Computed values

N12-SX gives the (10-10) surface of Rb2AgCoCl6 in P-3m1 (17.8 Å film) a CBM depth below vacuum of 3.07 eV.

r2SCAN meta-GGA gives SiC (010) in #38 (t_film = 6.3 Å) a γ_surf of 2.68 J m-2. When SiC (phase not stated) is measured, the mean surface energy is 2.8 J/m² (ceramic).

DFT-LDA predicts that a neutral vacant Li site in double perovskite AlLiK2H6 (relative to the pure elements, supercell of 40 atoms) (remark: doubtful: it includes the strain energy of another functional's geometry) has a formation enthalpy of 2.76 eV.

r²SCANh predicts that In substituting for Hf in HfO2 in Pca21 (1 in 8) has a calculated width of the largest electronic gap close to E_F of 5.178 eV, a calculated gap between the highest occupied and lowest unoccupied levels of 0.000 eV, a net spin magnetization integrated over the cell of 1 μB and a largest atomic spin magnetic moment of 0.149 μB. In experiments on undoped HfO2 (amorphous), the band gap is 5.7 eV (electron energy loss spectroscopy).

DFT (PBEsol) gives the (100) surface of Cs2HgClBr3 in Immm (13.6 Å film) an IP of 5.38 eV.

DFT (PBEsol) gives a (100) thin film of Zn2Y2Ca (thickness ≈ 12 Å, indices referred to the ordered cell) an electronic DOS in a window of about ±0.2 eV centered on the Fermi energy of 1.112 states/eV per atom.

HSEsol predicts that Zn3CuSr (100) in #63 (t_film = 9.0 Å) has an electronic DOS in a window of about ±0.2 eV centered on the Fermi energy of 0.453 states/eV per atom.

SCAN gives BiSb6As in #160 (remark: doubtful) an excess enthalpy over a mechanical mixture of R-3m BiSb3 and R-3m Sb3As of 6.177 meV atom⁻¹.

TM gives Sc3AsTe (010) in #11 (t_film = 3.9 Å) (remark: doubtful: it includes the strain energy of another functional's geometry) a γ_surf of 1.20 J m-2.

r²SCAN+rVV10 gives a N-for-O substitution in ReOCl4 in #79 (1 in every 5 substituted) a unit-cell parameter a of 8.366 angstrom, a unit cell dimension c of 3.942 angstrom, a ⟨d_NN⟩ at the dopant site of 1.665 angstrom and a change in average atomic volume of -0.508 %.

MACE-MPA-0 (machine-learned potential) predicts that Ni6Pd2Fe in #12 has a mean atomic volume of 12.1 Å³ per atom.

PET-OMat-S (machine-learned potential) gives Sn8Rh4LaCa3 in #8 a VRH shear modulus G of 26.83 GPa, a Young's modulus E in the Hill approximation of 70.80 GPa, an ω_max(Γ) of the simulation cell of 180.2 cm-1, an excess enthalpy over a mechanical mixture of Cmcm CaRhSn2 and Cmcm LaRhSn2 of -0.733 meV atom⁻¹, a Poisson's ratio (Hill) of 0.320 and a polycrystalline P-wave velocity of 3.733 km/s.